DFT results

Within r²SCAN, Be3 Ni1 U2 [P63/mmc] is found to have a formation energy per atom of 0.0 eV/atom.

Within PBE0, Al1 B1 F2 O2 [Pnma] is found to have a formation energy per atom of -3.0 eV/atom.

Ba2 O6 Sr1 W1 [R-3] was studied in r²SCAN, where its formation energy per atom equals -3.0 eV/atom.

Within r²SCAN, Li1 O6 Y1 Zr2 [Pca21] is found to have a formation energy per atom of -3.5 eV/atom.